Calculated properties

crystal & space group & system & theory & remark & maximum zone-center phonon frequency (no LO-TO splitting) [1/cm] \\
\hline
Ag$_{2}$MgGeSe$_{4}$ & I$\bar{4}$ & -0.8% axial strain in the [100] direction & DFT (PBEsol) & without LO-TO splitting & 275 \\